{"formula": "InGaZnO4 in a low-density amorphous state at 5.24 g/cm³", "case": "O atom (neighbours Zn at 1.95 Å (which has 4 O), Zn at 1.96 Å (3 O), Zn at 2.05 Å (3 O), In at 2.13 Å (5 O); 3.35 Å from the defect) at an O vacancy (charge 0; the missing O was bonded to 1 In and 2 Zn; nearest metals Zn at 1.6 Å, In at 1.8 Å, Zn at 2.1 Å, Zn at 3.8 Å and In at 4.0 Å)", "xc": "r²SCAN", "remark": "such values missed their lab check; a learned potential made the glass", "quadrupole coupling C_Q of ¹⁷O [MHz]": -1.58, "field-gradient asymmetry η": 0.40}